Calculated properties

amorphous InGaZnO4 with a low mass density of 5.53 g cm⁻³, In atom (bonded to 5 O; 2.39 Å from the defect) at an O vacancy (charge 0; the missing O was bonded to 2 In and 2 Ga; nearest metals Ga at 1.7 Å, In at 1.8 Å, In at 2.4 Å, Ga at 2.5 Å and In at 3.3 Å) by DFT-r2SCAN (remark: not checked against measurements; a learned potential made the glass; with the core hole its sign may differ) -> initial-state indium 1s core-electron binding energy minus its mean value in the film without defects 0.28 eV, initial-state In 1s core-level binding energy shift relative to the same atom in the defect-free structure 0.16 eV